Within r2SCAN, defect complex of C_O and H near the interface of amorphous Al2O3 on amorphous InGaZnO4 (1.2 Å into the amorphous InGaZnO4 from interface 1) (remark: one site in one model; a nearby site is lower; a lower state of another sort isn't counted; includes a wider rearrangement of the stack; an unsure charge correction; the passivant doesn't stay bonded at the defect; its depth differs with its charge; not checked against measurements) is found to have a hydrogen binding energy (positive when bound, relative to the free atom) for a charge-conserving reaction at q = +5 of 5.19 eV.
Within r2SCAN, defect complex of C_O and H near the interface of amorphous SiO2 on amorphous InGaZnO4 (1.2 Å into the amorphous SiO2 from interface 1) (remark: one site in one model; includes a wider rearrangement of the stack; an unsure charge correction; not checked against measurements) is found to have an E_bind of H (isolated-atom reference, positive = stable against loss of the atom), EF at the amorphous InGaZnO4 CBM of 2.93 eV.